Computed values

Crystal	Symmetry	Case	Method	N vacancy formation energy with RPA correction [eV]
KHf2N3	I4/mmm	neutral N vacancy	r²SCAN with the RPA's correction	4.25